DFT results

PbSiN2 [P3m1, No. 156]
functional: PBE+D3(BJ)
cell length a: 3.120 angstrom
cell length c: 7.129 angstrom
theoretical density: 7.274 g/cm³
mean nearest-neighbor separation: 1.887 angstrom
average spacing between neighboring layers: 7.129 angstrom